Calculated properties

Calculations on periclase (MgO) ((111)-plane biaxial strain: -2.4%) with PET-OMAD-S (machine-learned potential) yield a strain energy of 14.19 meV/atom and a mean in-plane stress σ∥ (positive = tensile) of -10.39 GPa.
Calculations on GaAl2BAs4 in Cm with PBE+D3 yield an average volume per atom of 21.2 Å³/atom.
Calculations on trigonal Cd₄Hg₂SeS₅ in P3m1, #156 with Stillinger-Weber (force field) yield an arithmetic mean of the Voigt and Reuss shear moduli of 33.26 GPa, a Young's modulus (Voigt–Reuss–Hill average) of 84.67 GPa, an elastic constant C11 of 109.8 GPa, an elastic constant C12 of 39.42 GPa, an elastic constant C13 of 36.58 GPa and an elastic constant C33 of 113.8 GPa.
Calculations on rhombohedral Ga₄C in R3̄m, #166 ((0001)-plane biaxial strain: +1%) with LAK yield a DOS within ~0.4 eV of EF of 0.194 states/eV per atom.
With GFN1-xTB (tight binding), we obtain for trigonal SnSi₅C₆ in P3m1, #156 ((0001)-plane biaxial strain: -4.5%) a CBM effective mass of 1.09 m0.
With GGA-PBE, we obtain for trigonal SiSn in P3m1, #156 ((0001)-plane biaxial strain: -1.5%) an average volume per atom of 27.3 Å³/atom.
With rSCAN, we obtain for an ultrathin sheet of SnO₂ (uniaxial ΔL/L0 = +2% along the in-plane direction orthogonal to a shortest lattice vector) an ionization potential of 8.76 eV.
With r2SCAN+rVV10, we obtain for GeSn2ZnO4 in P4/nmm (remark: doubtful) a CBM effective mass of 0.45 m0.